Calculated properties

TiPtSi (space group Pnma), neutral Li interstitial, 24-atom cell, from the pure elements; MS-B86bl (remark: doubtful: it includes the strain energy of another functional's geometry); defect formation energy: 3.4 eV